Simulation summary

monoclinic Ag2Ni in C2/m, under 16 GPa pressure by r2SCAN -> electronic density of states near the Fermi level (within about 0.2 eV) 0.546 states/eV per atom, spin polarization near E_F -38.15 %, maximum spin magnetic moment on a single atom 0.413 Bohr magnetons